Calculated properties

amorphous SiO2 with 4.1 OH per nm², band of the Si-O stretch of OH bonded to Si (mixed with the motion of the slab's own bonds; the lower in wavenumber of 2 such; 2 modes per cell) at the reacting site before the step O-H* + O-HfBr3* → (O)2HfBr2* + HBr (earlier: HfBr4 binds at O-H and loses Br as HBr), 1.5 nm² cell / rev-vdW-DF2 (remark: not checked against measurements; one small patch, and a learned potential made the glass) / IR intensity per cell with the field normal to the surface 54 km/mol
reaction [Ni(C3H4N2)2(H2O)4]²⁺ ⇌ [Ni(C3H4N2)2(OH)(H2O)3]⁺ + H⁺ in aqueous solution, ligand, in any protonation state: pyrazole / ωB97M-V/C-PCM//B3LYP-D4 with no outer waters and a literature proton hydration energy (remark: the same calculation in ωB97M-V/SMD missed its lab check) / ionisation constant pKa at 25 °C 5.6
initially adsorbate-free Cu(111) slab with H added at an areal density of 9.1 nm⁻², recoil ejection of Cu from the surface, kick along the outward normal to Cu, 9 Cu-Cu and 2 Cu-H bonds to the surface, 0.93 Å below the highest atom, 0.66 nm² cell at 0 K, one trajectory at 5.27 eV recoil / r2SCAN molecular dynamics / normal component of the Cu kinetic energy after 13.99 fs 4.95 eV / normal component of the Cu kinetic energy after 27.19 fs 4.55 eV / normal component of the Cu kinetic energy after 40.39 fs 3.89 eV / normal component of the Cu kinetic energy after 55.79 fs 2.94 eV / normal component of the Cu kinetic energy after 73.39 fs 2.01 eV / normal component of the Cu kinetic energy after 97.59 fs 1.02 eV
(111) surface of iridium with 25% of its fcc hollows occupied by oxygen in a 2×2 superstructure, surface Ir atom (bonded to 9 Ir, and to Ti and I of the adsorbate; 1.2 Å below the adsorbate-free surface's top heavy atom; one of 2 alike) beside intact adsorbed TiI4, adsorbed at a surface density of 0.98 × 10¹⁴ per cm² / RPBE ΔSCF on r2SCAN+rVV10 geometries (remark: its lab check passed, but had no case like this; at best metastable, as a reacted form is lower; a bond of the surface opens) / EB(Ir 4f7/2) (EF = 0, calibrated to one experimental line) 60.41 eV / Ir 4f7/2 relative binding energy (substrate line set to zero) -0.40 eV